compound; space group; system; method; remark; result
N vacancy with added F near the interface of Si3N4 on the polar faces of GaN; -; depth 6.0 Å in the GaN, N-polar (000-1) face against Si3N4, interface 2; r2SCAN; "one site in one model; not checked against measurements"; "energy of reaction for passivation, with the atomic chemical potential fixed by F2 molecules and E_F at the centre of the GaN band gap (negative if energy is released) -4.18 eV; energy of passivation by HF with release of 1/2 H2 (exothermic if negative), Fermi level at mid-gap of GaN -1.36 eV"
amorphous In-Ga-Zn-O (In:Ga:Zn = 2:1:3); -; "O atom (bonded to 1 In and 4 Zn; 3.39 Å from the defect) at interstitial H (charge -1; as a hydroxyl; nearest metals Zn at 2.3 Å, Zn at 2.3 Å, Zn at 2.5 Å, Zn at 2.6 Å and Zn at 2.8 Å)"; r2SCAN; "such values missed their lab check; a learned potential made the glass; metals trap two of the electrons, and in HSE06 such forms are almost never as stable as charge +1; includes a lasting rearrangement of the glass"; "NQCC C_Q for ¹⁷O 3.38 MHz; asymmetry parameter η of the electric field gradient tensor 0.32"
NaTaO3 (perovskite); -; (111) epitaxial film at a biaxial misfit strain of 0%, P21/c phase; r2SCAN+rVV10; "not checked against measurements; functionals give different space groups"; "fractional contribution of oxygen to the valence band edge 0.98; CBM Ta fraction 0.95; CBM O fraction 0.05"
conversion of adsorbed Rh(CH3)(PF3)2 and adsorbed hydrogen into adsorbed Rh(PF3)2 and adsorbed CH4 on Rh(100); -; -; optB88-vdW//rev-vdW-DF2; "this method puts whole depositions too far uphill; a bond is so stretched that an adsorbate may be little more than its pieces; a ligand is bound by another atom than usual"; reaction energy at infinite separation of the adsorbed species -0.02 eV
gaseous Mg(EtCp)(NH2); -; name: amido(ethylcyclopentadienyl)magnesium; ωB97M-V//ωB97X-D3(BJ); -; "weight of N-centered 2p orbitals in the vertical-ionization hole orbital 62 %; weight of C-centered 2p orbitals in the vertical-ionization hole orbital 35 %; RMS radius of the orbital vacated by vertical ionization 2.3 Å"
bare Ir(111) surface; -; ordered monolayer of the phosphonic acid C11H23O3P (R-PO(OH)2 → RPO3H* + ½ H2, R = undec-10-enyl), 5.24 molecules per square nanometre, with 1 in the computational cell; optB88-vdW on rev-vdW-DF2 geometries; "this kind of calculation missed its lab check; such changes were mostly too negative; noisy by about 0.05 eV"; work function difference (coated minus uncoated) -2.29 eV
clean monoclinic HfO2(-111); -; reaction MoCl5 → MoCl4* + Cl* (dissociative adsorption), 1.31 nm² surface cell; ωB97M-V//r2SCAN+rVV10; "not checked against measurements; the product has a lower form"; product energy referenced to the separated reactants -4.11 eV
reconstructed clean β-Ga2O3(010); -; recoil ejection of O from the surface, O recoil of 9.37 eV, one trajectory, polar 25° from the outward normal, azimuth random among open directions, O outermost with 2 bonds to surface Ga atoms, 1.37 nm² cell, 0 K; r2SCAN molecular dynamics; -; "outward normal displacement of O at t = 6.11 fs 0.57 Å; outward normal displacement of O at t = 11.99 fs 1.05 Å; outward normal displacement of O at t = 18.6 fs 1.50 Å; outward normal displacement of O at t = 28.5 fs 2.06 Å; outward normal displacement of O at t = 39.74 fs 2.54 Å; outward normal displacement of O at t = 53.99 fs 3.01 Å"
short-circuited MIM structure (insulator: wurtzite AlN(0001), electrodes: IrAl(110)); -; 8 cation planes thick, CsCl-type IrAl strained to fit the film, abrupt single-domain model, polarized from bottom to top, with one N vacancy in the outermost layer at the bottom interface, one per 83 Å², neutral cell, planes counted from the interface that the polarization points away from; r2SCAN+rVV10; "not checked against measurements; the electrode is strained by up to 5.8%; an electrode reconstructed"; "local density of states at the Fermi energy in cation plane 1 0.0055 per eV per cation; local density of states at the Fermi energy in cation plane 2 0.00059 per eV per cation; local density of states at the Fermi energy in cation plane 3 5.8e-05 per eV per cation; local density of states at the Fermi energy in cation plane 4 1.1e-05 per eV per cation; local density of states at the Fermi energy in cation plane 5 3.7e-05 per eV per cation; local density of states at the Fermi energy in cation plane 6 0.00028 per eV per cation"
ZnInGaO4 (indium gallium zinc oxide); R3m, rhombohedral; Fe-for-Zn substitution (Fe_Zn), ordered cell, 1 × 10²⁰ defects per cm³, each with charge +1 and 5 unpaired electrons, no phonon scattering by free carriers; HSE06 (partly with r2SCAN force constants) + T-matrix and Boltzmann transport; "the same calculation in r2SCAN missed its lab check on dopants that give free carriers; the defect's scattering is probably a little low; leaves out scattering by the defect's spin or reorientation; the real, disordered material conducts heat much less well"; "mean phonon scattering rate at 0.5 THz due solely to defect-induced IFC changes 0.0022 ns⁻¹; mean phonon scattering rate at 1.5 THz due solely to defect-induced IFC changes 0.37 ns⁻¹"
Pt/Al(110) (single adatom); -; -; r2SCAN+rVV10; "this method missed its lab check on metal adatoms; the adatom is metastable, as it's lower once it enters or rearranges the surface"; energy change on adsorbing an isolated atom on the surface (negative if bound) -7.757 eV
the reactant complex of the gas-phase protolysis Rh(EtCp)(chd) + HCOOH → Rh(HCOO)(chd) + EtCpH; -; "singlet; EtCpH: 1-ethylcyclopentadiene, chd: 1,3-cyclohexadiene"; ωB97X-D3(BJ); -; "entropy minus the summed entropies of the isolated reactants, all at 1 bar and 298 K -156.5 J/(mol K); total Hirshfeld charge of the reactant 1 fragment 0.05 e"
GaAs(110) with one OH on each top Ga and one H on each top As; -; recoil ejection of OH from the surface, 1.35 nm² cell, 0 K, one simulation of a 4.743 eV kick along the outward normal to the whole OH unit, which is anchored by 1 O-Ga bond and whose O sits 0.49 Å below the top atom; r2SCAN molecular dynamics; -; "magnetic moment summed over the atomic spheres of the OH at 7.62 fs 0.00 μ_B; magnetic moment summed over the atomic spheres of the OH at 16.37 fs 0.00 μ_B; magnetic moment summed over the atomic spheres of the OH at 26.87 fs 0.00 μ_B; magnetic moment summed over the atomic spheres of the OH at 41.87 fs 0.55 μ_B; magnetic moment summed over the atomic spheres of the OH at 59.87 fs 0.62 μ_B; magnetic moment summed over the atomic spheres of the OH at 80.87 fs 0.67 μ_B"
clean (110) face of GeO2 in the tetragonal rutile structure; -; etch step F2(g) → F (on 1 Ge) + F (on 1 O) (F2 breaking its F-F bond), 1.07 nm² surface cell; r2SCAN+rVV10; "sensitive to the slab's thickness; charges from the smooth valence density"; net Bader charge on the atoms originating from the gas, with the products adsorbed -0.83 e
TiCl4 adsorbate on the Si/Ti-terminated Ti5Si3(0001) facet; -; -; detailed balance with unit sticking on r2SCAN+rVV10//rev-vdW-DF2; "the same calculation in rev-vdW-DF2 missed its lab check on binding energies; run without spin, with rev-vdW-DF2's change with spin added; the program warned about an electronic state"; "base-10 logarithm of the desorption rate constant in s⁻¹ at 200 °C -13.4; base-10 logarithm of the desorption rate constant in s⁻¹ at 300 °C -8.1; base-10 logarithm of the desorption rate constant in s⁻¹ at 400 °C -4.5"
O-deficient, C-doped monoclinic HfO2 (P21/c), 3.12% of anion sites holding C and 3.12% of O sites empty for charge neutrality; -; Hf32C2O60 supercell, zero stress; r2SCAN+rVV10; -; "average dynamical charge of Hf, Born (transverse) 5.03 e; average dynamical charge of C, Born (transverse) -3.24 e; average dynamical charge of O, Born (transverse) -2.57 e"